Simulation summary

Cr2Rh3 [I4/mmm, No. 139] | r2SCAN + SOC | orbital moment μ_L of Cr with magnetisation parallel to [1 −1 0]: 0.011 μB | m_L(Cr) with spins along the c direction: -0.003 μB
ordered In0.125Al0.875N [Cm, No. 8], Al on the In site (Al_In), in equilibrium with the phases into which the crystal would decompose | r2SCAN with HSE06 band edges (remark: Its formation energy is below zero at every Fermi level, so either the crystal takes up this defect in bulk, or a competing phase that would limit it isn't listed) | midgap formation energy: -0.76 eV
TaMn2Ga5 [I4/mmm] | r2SCAN + SOC | m_L(Mn) with spins along the c direction: 0.025 μB | orbital contribution to the Ta magnetic moment with spins oriented along the a axis: -0.008 μB | orbital contribution to the Mn magnetic moment with spins oriented along the a axis: 0.021 μB
KCo2Se2 [I4/mmm, No. 139] | r2SCAN shifted to the HSE06 gap | refractive index at 589 nm (E ⊥ c): 4.03 | refractive index along the c axis at 589 nm: 2.70
AcIr3Ge2 [P6/mmm], 193Ir Mössbauer spectrum | DFT (r2SCAN) | iridium quadrupole splitting Δ: -1.36 mm/s | zz component of the Ir electric-field-gradient tensor in its principal axis system: -8.28 ×10²¹ V/m² | Ir quadrupolar asymmetry parameter η_Q: 0.65
V6FeRh [Cmmm, No. 65] | DFT (r2SCAN) | average iron spin moment with its induced spin polarisation included: 1.66 μB
Hf2Rh4Pt2B [I4/mmm] | DFT (r2SCAN) | zz component of the Hf electric-field-gradient tensor in its principal axis system: 0.39 ×10²¹ V/m² | magnitude of the Hf quadrupole coupling constant: 31.7 MHz | highest NQR transition frequency for Hf: 6.80 MHz | Rh quadrupolar asymmetry parameter η_Q: 0.86
monoclinic CaGa4O7(20-1)/monoclinic Ga4GeO8(20-1) interface | r2SCAN+rVV10 | W_sep: 0.59 J m-2
TbBi2O4Br [P4/mmm, No. 123] | DFT (r2SCAN) | polaronic hole mass: 1.9 m0
CdS [R3m, No. 160], hole carriers | HSE06 + SOC | Seebeck coefficient α for a doping density of 1e+20/cm³ at 900 K: 337 μV K⁻¹
Co6RhPt [P4/mmm] | r2SCAN + SOC | m_L(Rh) with spins along the c direction: 0.056 μB | m_L(Pt) with spins along the c direction: 0.099 μB | orbital contribution to the Rh magnetic moment with spins oriented along the a axis: 0.053 μB | orbital contribution to the Pt magnetic moment with spins oriented along the a axis: 0.101 μB
Ni12PtGa3 [P4/mmm, No. 123] | DFT (r2SCAN) | zz component of the Pt electric-field-gradient tensor in its principal axis system: 2.79 ×10²¹ V/m² | Pt quadrupolar asymmetry parameter η_Q: 0.00
ScPd3Pt [C2/m, No. 12] | DFT (r2SCAN) | zz component of the Pt electric-field-gradient tensor in its principal axis system: 8.96 ×10²¹ V/m² | Pt quadrupolar asymmetry parameter η_Q: 0.87
C24H8 [Cmc2_1, No. 36] | r2SCAN+rVV10 | avg. Bader charge (C): -0.03 e | avg. Bader charge (H): 0.08 e
Sb2Po2S [R-3m, No. 166] | r2SCAN+rVV10 | energy above the hull (EAH): 4 meV per atom
Fe2NiRh [Cmmm, No. 65] | r2SCAN + SOC | magnetocrystalline anisotropy energy per unit volume: 0.043 MJ/m³ | magneto-crystalline anisotropy energy E_MCA: 0.0045 meV per magnetic atom
Hf3Zr3FeGa2 [P-62m] | r2SCAN + SOC | m_L(Hf) with spins along the c direction: -0.005 μB | m_L(Zr) with spins along the c direction: -0.006 μB | m_L(Fe) with spins along the c direction: 0.037 μB | orbital moment μ_L of Hf with magnetisation parallel to [210]: -0.008 μB
EuSnTeO6 [P312] | DFT (r2SCAN) | 1D u_rms(Eu) at 298 K: 0.085 Å | 1D u_rms(Sn) at 298 K: 0.070 Å | 1D u_rms(Te) at 298 K: 0.065 Å | 1D u_rms(O) at 298 K: 0.090 Å
HgS2O6F2 [P-3, No. 147] | r2SCAN+rVV10 | zz component of the Hg electric-field-gradient tensor in its principal axis system: -2.67 ×10²¹ V/m² | Hg quadrupolar asymmetry parameter η_Q: 0.00 | magnitude of the Hg quadrupole coupling constant: 25.0 MHz | highest NQR transition frequency for Hg: 12.5 MHz
LaPdSbO6 [P-31c, No. 163], electrons in the conduction band | HSE06 + SOC | (S²σ/τ)_max at T = 900 K: 32 ×10¹⁰ W/(m K² s)
Sb28Se52S20 glass | r2SCAN with HSE06's shift | calculated Tauc gap energy E_T: 1.591 eV | real part of the refractive index at 1550 nm: 2.837
FeZn8 [I4/mmm] | r2SCAN + SOC | magnetocrystalline anisotropy energy per unit volume: 0.030 MJ/m³ | magneto-crystalline anisotropy energy E_MCA: 0.023 meV per magnetic atom
Sc2NiPt2 [Immm] | DFT (r2SCAN) | zz component of the Pt electric-field-gradient tensor in its principal axis system: 40.7 ×10²¹ V/m² | Pt quadrupolar asymmetry parameter η_Q: 0.41
Sr2CaIrO6 [I4/m, No. 87], iridium-193 Mössbauer spectra | DFT (r2SCAN) | iridium quadrupole splitting Δ: 0.54 mm/s | zz component of the Ir electric-field-gradient tensor in its principal axis system: 3.50 ×10²¹ V/m² | Ir quadrupolar asymmetry parameter η_Q: 0.00